Q: What does r²SCAN give for ZrRu₂Si (Fm-3m)?
A: The density is 9.042 g/cm³, the mean distance to the nearest neighbour is 2.676 Å, the lattice constant a is 6.181 Å and the mean distance from the Zr site to its 8 nearest neighbours is 2.676 Å.